Calculated properties

C16 Zr2Ni (I4/mcm, No. 140) by r2SCAN meta-GGA => plasma energy 3.1 eV, root mean square Fermi speed 0.25 ×10⁶ m/s, states of both spins at Fermi level 1.03 per eV per atom, electron phonon coupling lambda 0.77, transport electron phonon coupling 0.77, phonon energy below which half of the transport coupling lies 14 meV
BaSr4Te5 (I4/mmm, No. 139) by r2SCAN+rVV10 => highest mode slope 4.3 cm-1/GPa, highest mode Gruneisen parameter 1.10, least Gruneisen parameter of modes from 50 cm-1 0.2, bulk modulus 36 GPa
trirutile V2WO6, 600 K by r2SCAN+U => lattice thermal conductivity 5.1 W/(m K), isotopically pure lattice thermal conductivity 5.1 W/(m K), lattice thermal conductivity in 100 nm grains 4.1 W/(m K), lattice thermal diffusivity 1.4 mm²/s, isochoric heat capacity 3.58 MJ/(m³ K), heat capacity weighted anharmonic linewidth percent of frequency 4.5
Ba3AlS4Br (Pnma, No. 62) by r2SCAN+rVV10 => isochoric specific heat at 298 K 0.321 J/(g K)